First-principles data

r2SCAN gives polar orthorhombic ZrO2 (+2.4% uniaxial strain along [100]) an energy relative to the unstrained structure of 5.479 meV atom⁻¹ and a longitudinal stress in uniaxial tension (+) or compression (−) of 6.468 GPa.

rigid-ion Morse (force field) gives rutile GeO2 (+2.25% shear strain between [100] and [001]) an energy relative to the unstrained structure of 2.509 meV atom⁻¹ and a shearing stress (τ) of 3.798 GPa.

PET-OMat-S (machine-learned potential) gives HfZrCo6B [P4mm, tetragonal] (-2.4% biaxial strain in the (100) plane) an energy relative to the unstrained structure of 16.95 meV atom⁻¹ and an average in-plane stress (σxx + σyy)/2 (tensile > 0) of -9.813 GPa.

MACE-MPA-0+D3(BJ) (machine-learned potential) predicts that SnGeF8 [C2/m, monoclinic] (-1% uniaxial strain along [010]) has an energy relative to the unstrained structure of 1.040 meV atom⁻¹ and a longitudinal stress in uniaxial tension (+) or compression (−) of -2.442 GPa.

r2SCAN gives Ga7Te10 [R32, rhombohedral] (-2.4% uniaxial strain along [1-100]) an energy relative to the unstrained structure of 2.243 meV atom⁻¹ and a longitudinal stress in uniaxial tension (+) or compression (−) of -0.880 GPa.

PET-OMat-S (machine-learned potential) predicts that ZrTiCr2Fe2 [Amm2, orthorhombic] (-1% biaxial strain in the (010) plane) has an energy relative to the unstrained structure of 1.930 meV atom⁻¹ and an average in-plane stress (σxx + σyy)/2 (tensile > 0) of -2.325 GPa.

MACE-MPA-0 (machine-learned potential) gives PdTe2 [P-3m1] (+2% biaxial strain in the (0001) plane, other dimensions held) an energy relative to the unstrained structure of 7.932 meV atom⁻¹ and an average in-plane stress (σxx + σyy)/2 (tensile > 0) of 2.424 GPa.

PET-MAD-S 1.6 (machine-learned potential) gives Na2In2S3 [C2/m, monoclinic] (+1.6% biaxial strain in the (010) plane, other dimensions held) an energy relative to the unstrained structure of 2.949 meV atom⁻¹ and an average in-plane stress (σxx + σyy)/2 (tensile > 0) of 1.186 GPa.